{"compound": "NbSeS", "space_group": "P3m1", "system": "3:3 superlattice", "method": "GFN1-xTB (tight binding)", "volume [Å³/atom]": 16}
{"compound": "YSiGe", "space_group": "P6/mmm", "system": "4:4 superlattice", "method": "HSE06", "density of states within about 0.4 eV of the Fermi level [states/eV per atom]": 0.441}
{"compound": "CeSnO4", "space_group": "P4/mmm", "system": "1:1 superlattice", "method": "RPA@r²SCAN", "formation energy [eV/atom]": -2.5}
{"compound": "Sc6BC", "space_group": "P2/m", "system": "1:1 superlattice", "method": "PBEsol", "volume [Å³/atom]": 20}